DFT (r2SCAN) gives tetragonal Ti2ON in I41/amd, No. 141 a volume of 9.6 Å³ per atom.